formula; space group; system; functional; remark; E_f [eV atom⁻¹]
zinc perrhenate; P-3m1, #164; sheet, 1L; HSE06+D3(BJ); doubtful: it includes the strain energy of another functional's geometry; -1.3